Calculated properties

## amorphous InGaZnO4 of low density (5.53 g/cm³), O atom (bonded to 3 Ga; 2.80 Å from the defect) at an O vacancy (charge 0; the missing O was bonded to 2 Ga and 2 Zn; nearest metals Ga at 1.2 Å, Zn at 1.8 Å, Zn at 1.9 Å, Ga at 2.6 Å and Ga at 2.9 Å)
r2SCAN results
remark: such values missed their lab check; a learned potential made the glass
¹⁷O NMR quadrupolar coupling parameter C_Q: 6.31 MHz
asymmetry parameter of the nuclear quadrupole interaction: 0.37